Formula; Space group; Case; Functional; Result
gadolinium yttrium oxide (Gd11Y5O24); C2, No. 5; -; r²SCAN; "average QTAIM atomic volume of Gd 15.3 Å^3; average QTAIM atomic volume of Y 13.0 Å^3; average QTAIM atomic volume of O 16.1 Å^3"
LaCu2Au intermetallic; Cmcm, No. 63; -; r²SCAN; "ε2^inter(0.5 eV) 72; ε2^inter(0.75 eV) 50; ε2^inter(1 eV) 40; ε2^inter(1.25 eV) 31; ε2^inter(1.5 eV) 23; ε2^inter(2 eV) 14"
La2Co2O3Se2; I4/mmm, No. 139; -; r²SCAN; "2p orbital population per O atom (occupied states) 4.8; oxygen 2p band centre (filled states only, valence band top at zero) -3.46 eV; 4p orbital population per Se atom (occupied states) 4.8; selenium 4p band centre (filled states only, valence band top at zero) -2.73 eV"
Y2Sc3Sn2 intermetallic; C2/m, No. 12; 119Sn Mössbauer effect; r²SCAN; "Sn isomer shift δ (vs. CaSnO3 or SnO2) 1.75 mm/s; Sn quadrupole splitting -0.63 mm/s; tin electric field gradient (Vzz) 6.67 ×10²¹ V/m²; electric field gradient asymmetry η at the tin nucleus 0.94"